DFT results

Cr$_{2}$GaC(11$\bar{2}$0) slab (R$\bar{3}$m), slab thickness = 7.1 Å; DFT (PBEsol); average nearest-neighbor distance ⟨d$_{NN}$⟩ 2.085 Å; geometric slab thickness excluding atomic radii 5.687 Å; minimum distance between any two atoms 1.890 Å
Sc$_{3}$In$_{5}$ (Cmmm), neutral In vacancy (V$_{In}$) (site 2 of 3), In-rich case, periodic cell with 32 atoms; DFT (LDA) (remark: doubtful: it includes the strain energy of another functional's geometry); E$_{f}$ 1.86 eV
NiCu$_{2}$Al$_{2}$, (010) surface slab, ~7 Å thick ({001} of the parent tetragonal lattice), outermost Al replaced by Ga; DFT (PBEsol); average nearest-neighbor distance ⟨d$_{NN}$⟩ 2.470 Å; thickness between the outermost atoms 5.425 Å; substituent–host nearest-neighbor distance in the film 2.522 Å
ordered In$_{0.25}$Al$_{0.75}$As (I2$_{1}$2$_{1}$2$_{1}$), neutral Li interstitial defect (Li$_{i}$), vs. pure elements, 32 atoms/cell; DFT (r2SCAN); E$_{f}$ 0.51 eV
TiNb$_{2}$ (I4/mmm); HSEsol; calculated E$_{g}$ 0.00 eV
Ag4Sn (I4/m), (110) surface, 4.6 Å film; DFT (r2SCAN); γ$_{surf}$ 1.03 J/m^2
Pd$_{2}$Ni(100) slab (I4/mmm), slab thickness = 5.4 Å; DFT (PBEsol); work function φ 4.95 eV
ordered AgBS$_{0.5}$Se$_{1.5}$ (C2); DFT (PBEsol); elastic-constant Debye temperature T$_{D}$ 256.9 K